Ni2SSe [P-6m2], (11-20) surface, 5.4 Å film
functional: DFT (PBE)
E_surf: 0.4 J m⁻²

diamond cubic silicon [Fd-3m]
functional: HSE06@PBE
calculated Eg: 1.1 eV
measured: band gap 1.1 eV (diamond structure, 0 K)

InFe3O6 [R3], Mn substituting for Fe (site 3 of 3), 1 in 12
functional: DFT (PBEsol)
remark: doubtful
ΔE_sub: -1.3 eV

C3 Si2 Ta1 [P3m1]
functional: PET-OMat-S (machine-learned potential)
V/N: 12 A^3/atom

TiGeO4 [Pnc2]
functional: DFT (PBEsol)
V/N: 10 A^3/atom

Na3 S3 Sb1 Se1 [R3m], titanium on the antimony site, 1 in every 4 substituted
functional: DFT (r2SCAN)
lattice parameter a: 9.992 Å
unit cell dimension c: 6.552 Å
average nearest-neighbor distance at the 4-coordinate dopant site: 2.299 Å
relative variation of the volume per atom: -1.804 %

rhombohedral boron carbide, neutral carbon vacancy (2-fold site), simulation box of 60 atoms
functional: DFT (r2SCAN)
avg. 1NN radial relaxation around the defect (+ outward, − inward): 0.276 Å
greatest distance moved by any host atom: 0.276 Å

InF3 (indium fluoride) [R-3c]
functional: optB88-vdW
calculated max. energy gap near EF: 3.684 eV
calculated energy gap between occupied and unoccupied states: 3.684 eV
measured: band gap 8.2 eV